{"compound": "Cl1 Mn2 P1", "space_group": "P3m1", "system": "no spin", "method": "r2SCAN meta-GGA", "mean density of states in a window of roughly ±0.2 eV centred on EF [states/eV per atom]": 0.888, "mean Fermi velocity ⟨vF⟩ [10⁵ m/s]": 1.868}
{"compound": "WC-type hafnium monosulfide", "method": "revPBE", "remark": "doubtful", "mean density of states in a window of roughly ±0.2 eV centred on EF [states/eV per atom]": 0.067}
{"compound": "Cs2 Fe1 Mn1 S4", "space_group": "Imm2", "system": "-3% biaxial strain in the (001) plane, other dimensions held", "method": "optB88-vdW", "remark": "not the ground state; doubtful", "mean density of states in a window of roughly ±0.2 eV centred on EF [states/eV per atom]": 0.304, "spin polarisation near the Fermi level [%]": 2.28}
{"compound": "Al1 Bi2 O6 Ru1", "space_group": "I4/m", "method": "DFT (PBEsol)", "mean density of states in a window of roughly ±0.2 eV centred on EF [states/eV per atom]": 0.472, "spin polarisation near the Fermi level [%]": -76.91, "maximum site-projected spin moment [μ_B]": 0.739}
{"compound": "Al1 Cu1 Ni6", "space_group": "P4/mmm", "method": "DFT (PBE)", "mean density of states in a window of roughly ±0.2 eV centred on EF [states/eV per atom]": 1.022, "spin polarisation near the Fermi level [%]": -40.80, "maximum site-projected spin moment [μ_B]": 0.456}
{"compound": "B4 Co1 Fe3", "space_group": "Pm", "system": "-3.6% biaxial strain in the (010) plane", "method": "LDA (VWN)", "mean density of states in a window of roughly ±0.2 eV centred on EF [states/eV per atom]": 0.823, "spin polarisation near the Fermi level [%]": -71.19, "maximum site-projected spin moment [μ_B]": 0.965}
{"compound": "Al3 Cu1 Ni1 Pt1", "space_group": "Amm2", "method": "DFT (PBEsol)", "mean density of states in a window of roughly ±0.2 eV centred on EF [states/eV per atom]": 0.213}
{"compound": "Ga1 O6 Pb2 V1", "space_group": "P4/mmm", "system": "at 12 GPa", "method": "vdW-DF-cx", "remark": "doubtful: the k-mesh, or the interpolation on it, may be too coarse", "mean density of states in a window of roughly ±0.2 eV centred on EF [states/eV per atom]": 0.071}
{"compound": "Mo2 Ni1 Si4 Ti1", "space_group": "Pm", "system": "-1% uniaxial strain along [100]", "method": "DFT (PBE)", "mean density of states in a window of roughly ±0.2 eV centred on EF [states/eV per atom]": 0.493, "total energy per atom referenced to zero strain [meV atom⁻¹]": 1.109, "uniaxial stress (+ tensile, − compressive) [GPa]": -2.409}
{"compound": "Cu1 Ni1 Pd1 Sn1", "space_group": "F-43m", "method": "DFT (PBE)", "mean density of states in a window of roughly ±0.2 eV centred on EF [states/eV per atom]": 0.524, "mean Fermi velocity ⟨vF⟩ [10⁵ m/s]": 6.776}
{"compound": "C3 Ge2 Si4 Zr1", "space_group": "R3m", "system": "at 8 GPa", "method": "PBE+SOC", "mean density of states in a window of roughly ±0.2 eV centred on EF [states/eV per atom]": 0.238}
{"compound": "rock-salt NbC", "space_group": "Fm-3m", "method": "r2SCAN meta-GGA", "mean density of states in a window of roughly ±0.2 eV centred on EF [states/eV per atom]": 0.355}